With RPBE on rev-vdW-DF2 geometries, we obtain for one Cu atom on free-standing monolayer 1H-TaS2 with one Ta vacancy (remark: not checked against measurements; a trap on the path costs more to leave; leaving the opening costs more) a cross-layer diffusion barrier starting at the landing site of 0.02 eV.

With HSE06+rVV10 on r2SCAN+rVV10 geometries, we obtain for one Ag atom on free-standing graphene with a six-atom hole (one ring) whose 6 rim atoms each carry one H (remark: not checked against measurements) a cross-layer diffusion barrier starting at the landing site of 1.56 eV.

With HSE06+rVV10 on r2SCAN+rVV10 geometries, we obtain for one Cr atom on a free-standing trigonal-prismatic (1H) WS2 monolayer missing two adjacent S atoms from its upper face (remark: not checked against measurements; assumes that the spin changes freely) an energy barrier for penetration through the sheet from above, measured from the landing site of 4.50 eV and an energy barrier for penetration through the sheet from below, measured from the landing site of 3.30 eV.

With rev-vdW-DF2 on r2SCAN+rVV10 geometries, we obtain for isolated Mn atom on free-standing monolayer h-BN with a four-atom hole (one N and its 3 neighbours) passivated by one H on each of its 6 rim atoms (remark: not checked against measurements) a cross-layer diffusion barrier starting at the landing site of 1.06 eV.

With RPBE on r2SCAN+rVV10 geometries, we obtain for one Ni atom on a free-standing trigonal-prismatic (1H) WSe2 monolayer missing two adjacent Se atoms from its upper face (remark: not checked against measurements) an energy barrier for penetration through the sheet from above, measured from the landing site of 3.16 eV and an energy barrier for penetration through the sheet from below, measured from the landing site of 1.53 eV.

With rev-vdW-DF2 on r2SCAN+rVV10 geometries, we obtain for one Ca atom on free-standing monolayer 1H-MoS2 with a 21.8° tilt boundary of pentagons and heptagons, with S-S bonds (remark: not checked against measurements) a cross-layer diffusion barrier starting at the landing site of 2.76 eV.

With RPBE on r2SCAN+rVV10 geometries, we obtain for an Na adatom on suspended graphene with a V4 vacancy (a C atom plus its three nearest neighbours) (remark: not checked against measurements; leaving the opening costs more) a cross-layer diffusion barrier starting at the landing site of 1.04 eV.

With rev-vdW-DF2 on r2SCAN+rVV10 geometries, we obtain for a single Na atom on unsupported pristine monolayer hexagonal BN at 6% equibiaxial tensile strain (remark: not checked against measurements) a cross-layer diffusion barrier starting at the landing site of 7.06 eV.

With RPBE on r2SCAN+rVV10 geometries, we obtain for single Cu atom on unsupported 1H-phase WSe2 monolayer with one substitutional O at an upper-face Se site (remark: not checked against measurements) an energy barrier for penetration through the sheet from above, measured from the landing site of 2.75 eV and an energy barrier for penetration through the sheet from below, measured from the landing site of 2.82 eV.

Calculations on a single K atom adsorbed on a free-standing 1H-MoS2 monolayer containing one substitutional Re at one Mo site with rev-vdW-DF2 on r2SCAN+rVV10 geometries (remark: not checked against measurements) yield a cross-layer diffusion barrier starting at the landing site of 9.99 eV.

With r2SCAN+rVV10, we obtain for one Na atom on a free-standing trigonal-prismatic (1H) WS2 monolayer missing two adjacent S atoms from its upper face (remark: not checked against measurements) an energy barrier for penetration through the sheet from above, measured from the landing site of 7.56 eV and an energy barrier for penetration through the sheet from below, measured from the landing site of 7.28 eV.